AgCu₂I₄ (space group P-42m), +1.2% (001) biaxial strain by HSE06 => volume 33.4 Å³/atom
Ca₂ZnNi₂ (space group Immm) by r2SCAN => volume 18.9 Å³/atom
YCdCu (space group I4mm) by PET-OMAD-S (machine-learned potential) => volume 20.0 Å³/atom
Cd₂Zn₄SeS₅ (space group P1), uniaxial [001] strain of +3% by SevenNet-l3i5+D3(BJ) (machine-learned potential) => volume 22.0 Å³/atom